Calculated properties

With CCSD(T)//ωB97X-D3(BJ), we obtain for the gas-phase reaction MoO2Cl2 + C6H5OH → MoO2(OC6H5)Cl + HCl (second reactant: a molecular model of a phenolic hydroxyl; surface modeled: an oxidised carbon mask, or a resist) (remark: not checked against measurements) a ΔH of reaction at 298 K of 9.8 kJ mol⁻¹.

With rev-vdW-DF2, we obtain for AlCl3 on the clean W-terminated WC(0001) surface (adsorbed without dissociation, 1.14/nm²) (remark: at best metastable, as a reacted form is lower in r2SCAN+rVV10) a shortest Al-W bond length between adsorbate and surface of 2.76 angstrom.

Calculations on GaMe3 adsorbed on hydroxylated rutile SnO2(110), with 4.7 terminal OH and 4.7 bridging OH per nm² (adsorbed without dissociation, 0.78/nm²) with rev-vdW-DF2//r²SCAN+rVV10 (remark: not checked against measurements; depends on the slab's thickness) yield an adsorption energy, negative when adsorption is favourable of -0.65 eV.

Calculations on gaseous SO2⁺ (doublet, cation of: sulfur dioxide) with ωB97X-D3(BJ) yield a S partial atomic charge (Hirshfeld) of 0.91 e, a Hirshfeld partial charge on each oxygen atom of 0.04 e, a Hirshfeld atomic spin population of sulfur of 0.39 and a Hirshfeld spin density on each oxygen atom of 0.31.

With B2GP-PLYP-D3(BJ)//ωB97X-D3(BJ), we obtain for gaseous VMe2⁻ (quintet, anion of: dimethylvanadium) (remark: the triplet is spin-contaminated, so the true gap may differ much) an electronic energy difference (triplet minus quintet) of 0.18 eV.

Calculations on decomposition of adsorbed Si(CH3)(CHCH2) to adsorbed SiCH3 and adsorbed CH2CH on Al-terminated θ-CuAl2(001) with harmonic transition-state theory on RPBE//rev-vdW-DF2 yield a log₁₀ of the forward rate constant kf (s⁻¹) at 200 °C of 2.4, a log₁₀ of the forward rate constant kf (s⁻¹) at 300 °C of 4.3, a log₁₀ of the forward rate constant kf (s⁻¹) at 400 °C of 5.6 and a log10 kb (s⁻¹ per site, unit coverages) at 300 °C of 1.5.

With r²SCAN+rVV10, we obtain for the reaction O-[C3H9Si]* + MoO2Cl2 → O-MoO2Cl* + [C3H9Si]Cl at a full inhibitor layer of (dimethylamino)trimethylsilane (bound by SiMe3(NMe2) + H* → SiC3H9* + C2H7N; 3.4 per nm²), less one molecule per cell, on a-InGaZnO4 slab with 6.9 surface OH per nm² (lateral cell area: 1.16 nm²) (remark: not checked against measurements; one patch of a glass that a learned potential made; other bonds change too; the slab has a lower form) an adsorbed-product state energy with respect to the isolated reactants of -0.94 eV and an energy of the separated products relative to the separated reactants of -0.52 eV.

With RPBE//rev-vdW-DF2, we obtain for *CHNC(CH3)NC → *CNC(CH3)NC + *H over Ru(0001) an activation energy (Ea) relative to the adsorbed reactant state of 0.57 eV.

Calculations on a Cl atom (in CH3Cl2Si; bonded to Si, and to Si of the surface) of reacted SiMeCl3 (split into CH3Cl2Si (on Co and Si) and Cl (on Co and Si)) on pristine CoSi2(111) terminated by a complete Si–Co–Si triple layer (0.91 nm⁻² coverage) with r²SCAN+rVV10 (remark: other products may be lower) yield a bond distance R(Cl–Si) of 2.27 angstrom, a length of the Cl-Si bond to the substrate of 2.37 angstrom and a height relative to the topmost heavy atom of the surface before adsorption of 2.3 angstrom.

With hybrid DFT (HSE06), we obtain for a vacancy of Ga in beta-Ga2O3 (space group C2/m) (on the Ga site with 4 O neighbours at a mean 1.84 Å, net spin 1 μB at charge -2 and 0 μB at charge -3, in a metastable form at charge -2) (remark: one charge is never the lowest (negative U); such values missed their lab check) a Franck–Condon energy EFC in final charge state -2, from the ground-state geometry of initial charge state -3 of 0.92 eV, a Huang–Rhys factor for lattice relaxation after the charge-state change -3 → -2, evaluated in charge state -2 of 24, an effective mode energy in charge state -2, one-dimensional -2/-3 configuration coordinate of 31 meV, a Franck–Condon energy EFC in final charge state -3, from the ground-state geometry of initial charge state -2 of 1.44 eV, a Huang–Rhys factor for lattice relaxation after the charge-state change -2 → -3, evaluated in charge state -3 of 37 and an effective mode energy in charge state -3, one-dimensional -2/-3 configuration coordinate of 35 meV.

With RPBE//rev-vdW-DF2, we obtain for the elementary step SiN(CH3)2* + H* → HN(CH3)2* + Si* on NbSi2(10-12) with Si termination (remark: not checked against measurements) a reaction energy at infinite separation of the adsorbed species of 0.49 eV.

With DFT (PBEsol), we obtain for the band of the scissor of SiH2 bonded to Ge and Si (one mode per cell) at the reacting site after the step Si2H6(g) → Si2H5* + H* (at neighbouring atoms of two dimers in one row (bare Si and bare Ge)) on adsorbate-free Si(001)-(2x1) (lateral cell size 2.4 nm²) (remark: not checked against measurements; the product may have lower forms) an out-of-plane IR intensity per cell of 4.1 km/mol.